Simulation summary

| Formula | Symmetry | Case | Functional | Remark | Result |
|---|---|---|---|---|---|
| CoAl3O6 | P2 | - | r2SCAN | - | rigidity modulus 166 GPa; E 411 GPa |
| Sr2Sc2O5 | Ima2 | - | HSE06 | - | computed band gap 4.7 eV |
| CsPd14AgBS2 | P3 | - | r2SCAN | - | formation energy -0.2 eV per atom |
| MgZrF6 | R-3 | - | DD-r2SCANH with spin-orbit coupling | - | difference between the lowest direct and fundamental band gaps (E_dir − E_g) in DD-r2SCANH 0.00 eV |
| Hf6Ga2Pb3C3 | R-3m | - | r2SCAN | - | rigidity modulus 49 GPa; E 127 GPa |
| MnIrB2 | Amm2 | double counting: fixed, kelvin: 600 | r2SCAN+DMFT at 600 K with a fixed double counting, paramagnetic | - | paramagnetic DMFT band gap 0.0 eV; maximum DMFT instantaneous local moment √⟨m_z²⟩ 2.65 μ_B |
| Rb2AsP2 | Fmmm | - | the study of doping limits (r2SCAN+rVV10, against HSE06's band edges) | - | n-type doping limit below the CBM -0.29 eV; p-type Fermi level limit above E_v -0.62 eV |
| Li2CaPr2B3ON3Te4 | C2 | - | r2SCAN+rVV10 | - | D_calc 4.66 g/cc; formation energy with respect to competing phases 118 meV/atom; N(E_F) 0.05 per eV per atom |
| Ba6Sb(BO3)3 | I4/mcm | - | HSE06 | - | computed band gap 0.0 eV |
| HoAl3 | R-3m | - | r2SCAN | - | average volume per atom 19 Å³/atom |
| CaCo3As8O16 | P2 | - | r2SCAN+U | - | average volume per atom 15 Å³/atom |
| FeGa | Pnma | - | r2SCAN | - | computed band gap 0.0 eV |
| Cs2RbSc9Hf6N18 | P-31m | - | r2SCAN | - | average volume per atom 13 Å³/atom |
| Pd11Ag24Po | Cm | - | r2SCAN | - | compression modulus 119 GPa |
| Cs2HgSnS4 | C2/c | - | HSE06 | - | computed direct gap E_g^dir 2.33 eV |
| Ba12BiV7O30(O2) | Cm | - | r2SCAN | - | magnetic moment per atom 0.0 μB/atom |
| Cd2GeSiAs4(116) | I-4 | - | r2SCAN+rVV10 | - | surface energy per unit area 0.8 J m-2 |
| Sr16Bi7PdPtSc7O48(010) | P-1 | - | r2SCAN | may be polar | surface energy per unit area 1.3 J m-2 |
| CoScCrO4 | P4122 | - | r2SCAN | - | formation energy -2.6 eV per atom |
| CsCu2PaSe4(001) | C2/m | - | r2SCAN | may be polar | surface energy per unit area 0.4 J m-2 |
| SrBiO2Cl | I4mm | - | r2SCAN+rVV10 | - | magnetic moment per atom 0.0 μB/atom |
| Ca4LaAsTe4(001) | I4/m | - | r2SCAN+rVV10 | - | surface energy per unit area 0.5 J m-2 |
| LiAl5As4Se2 | Pmc21 | - | G₀W₀@r2SCAN (with r2SCAN's spin-orbit coupling added) | - | minimum vertical band gap from one-shot GW with spin-orbit coupling 3.04 eV; computed difference between the direct and fundamental band gaps (G0W0+SOC) 0.07 eV |
| Ba16CuAl6NbSb8S40 | Cm | - | HSEsol | - | formation energy -1.5 eV per atom |
| LiMoPd3 | I4mm | - | r2SCAN | - | average volume per atom 14 Å³/atom |
| K3Be2As2 | R-3m | - | a learned potential, on a structure that the potential relaxed and DFT didn't | - | equilibrium volume V_0 from ML force field relaxation only (no DFT relaxation) 26.84 Å³/atom; energy of formation ΔE_f from a machine-learned interatomic potential at the geometry optimized with that potential rather than DFT -0.407 eV per atom; energy relative to competing phases from a machine-learning potential, on a geometry optimized with the potential but not with DFT 72 meV/atom |
| Li2TaGa | F-43m | - | r2SCAN | - | rigidity modulus 36 GPa; E 94 GPa |
| ordered Cd0.125Zn0.875P2 | C2 | - | r2SCAN+rVV10 | - | computed band gap 1.5 eV |
| Pb5HfSi4O15 | P1 | - | HSE06 | - | computed band gap 2.9 eV |
| BaMg16Zn15Te32 | F222 | - | HSEsol | - | average volume per atom 31 Å³/atom |
| Hf2OsTl(102) | P4/mmm | - | r2SCAN | - | work function φ 4.2 eV |
| TlFe(CO3)(SeO3) | R-3 | - | r2SCAN+U+rVV10 | - | formation energy -1.3 eV per atom |